DFT results

NiTa2Se6, P substituting for Se (site 2 of 3) in a sheet, 1 in 18; HISS; density of states within about 0.4 eV of the Fermi energy: 0.074 states/eV per atom
PtZrSe2Te2 (P-3m1, no. 164), neutral tellurium vacancy, 24-atom supercell; r²SCAN+SOC; density of states within about 0.4 eV of the Fermi energy: 0.344 states/eV per atom
Ga4V2Zr (I4/mmm, no. 139); r²SCAN+SOC; density of states within about 0.4 eV of the Fermi energy: 0.440 states/eV per atom
AlB2-type ScB2; LDA; density of states within about 0.4 eV of the Fermi energy: 0.305 states/eV per atom
Al4AuCaGe2 (R-3m, no. 166), neutral germanium on the gold site, 32-atom supercell; r2SCAN; density of states within about 0.4 eV of the Fermi energy: 0.129 states/eV per atom
Zn10Cu2Mg (P-1, no. 2), gold-for-copper substitution (site 2 of 2), site fraction 1/4; r2SCAN; density of states within about 0.4 eV of the Fermi energy: 0.264 states/eV per atom
Fe2Co3Ga (P-3m1); r²SCAN+rVV10; density of states within about 0.4 eV of the Fermi energy: 0.309 states/eV per atom; near-EF spin polarization: 6.38 %; largest atomic spin magnetic moment: 3.052 μ_B
AlTi2C (R3m, no. 160), vanadium-for-titanium substitution (site 1 of 2), site fraction 1/14; r2SCAN; density of states within about 0.4 eV of the Fermi energy: 0.409 states/eV per atom